Simulation summary

We ran WC on the rhombohedral Ba$_{2}$PdGe(11-20) surface (#160) (9.0 Å film) and found that its DOS near E$_{F}$ (about ±0.2 eV) is 0.607 states/eV per atom. We ran DFT-PBEsol on trigonal HfNb$_{2}$VN$_{4}$ (#156) and found that its DOS near E$_{F}$ (about ±0.2 eV) is 0.244 states/eV per atom, its Hill-averaged shear modulus G$_{H}$ is 184.5 GPa, its aggregate Young's modulus Y (VRH) is 463.8 GPa, its stiffness matrix element C11 is 579.6 GPa, its stiffness matrix element C12 is 186.2 GPa and its stiffness matrix element C13 is 170.8 GPa. When the orthorhombic ScNiP(010) surface (#62) (5.6 Å film) is calculated with DFT (r2SCAN), the DOS near E$_{F}$ (about ±0.2 eV) is 0.639 states/eV per atom. We ran hybrid DFT (HSE06) on a (110)-oriented film of Ba$_{2}$Zn (about 12 Å thick, with Sr for the outermost Ba) and found that its DOS near E$_{F}$ (about ±0.2 eV) is 0.800 states/eV per atom. We ran r²SCAN+rVV10 on Ti3Ru2 (P4/mmm) and found that its DOS near E$_{F}$ (about ±0.2 eV) is 0.565 states/eV per atom. We ran DFT (r2SCAN) on the (010) surface of FePd2Ni6 (C2/m) (7.1 Å film) and found that its DOS near E$_{F}$ (about ±0.2 eV) is 0.943 states/eV per atom, its spin polarization near E$_{F}$ is -73.20 % and its largest atomic spin magnetic moment is 3.401 μ_B. When the tetragonal ordered SnAs$_{0.8}$P$_{0.2}$(001) surface (#139) (14.2 Å film) is calculated with DFT (LDA) (remark: doubtful), the DOS near E$_{F}$ (about ±0.2 eV) is 0.397 states/eV per atom. When the monoclinic Ta$_{3}$W$_{2}$Mo(100) surface (#10) (11.2 Å film) is calculated with hybrid DFT (HSE06), the DOS near E$_{F}$ (about ±0.2 eV) is 0.727 states/eV per atom. When hexagonal Y$_{3}$IrPd$_{2}$Al$_{3}$ (#189) is calculated with HISS, the DOS near E$_{F}$ (about ±0.2 eV) is 0.477 states/eV per atom. When hexagonal Y$_{3}$PtAl$_{3}$Si$_{2}$ (#189) is calculated with DFT-PBEsol, the DOS near E$_{F}$ (about ±0.2 eV) is 0.393 states/eV per atom, the Hill-averaged shear modulus G$_{H}$ is 71.03 GPa, the aggregate Young's modulus Y (VRH) is 174.5 GPa, the stiffness matrix element C11 is 173.9 GPa, the stiffness matrix element C12 is 67.79 GPa and the stiffness matrix element C13 is 69.23 GPa. We ran DFT-PBEsol on monoclinic PdGeBi (#12) and found that its DOS near E$_{F}$ (about ±0.2 eV) is 0.347 states/eV per atom, its Hill-averaged shear modulus G$_{H}$ is 23.58 GPa, its aggregate Young's modulus Y (VRH) is 64.91 GPa, its isotropic Poisson ratio (VRH) is 0.376, its longitudinal sound velocity v$_{l}$ (polycrystalline) is 3.478 km s⁻¹ and its aggregate shear-wave velocity V$_{S}$ is 1.548 km s⁻¹. When the hexagonal HfV$_{2}$B$_{6}$(10-10) surface (#191) (4.6 Å film) is calculated with DFT (r2SCAN), the DOS near E$_{F}$ (about ±0.2 eV) is 0.473 states/eV per atom.